With DFT (r2SCAN), we obtain for tetragonal ScPdGaAl4 in P4/mmm a basal-plane resistivity due to electron-phonon scattering at 300 K of 10.75 μΩ-cm, a phonon-limited resistivity along the c axis at 300 K of 24.43 μΩ-cm, a λ of 0.313 and an electron mean free path at 300 K of 12.23 nm.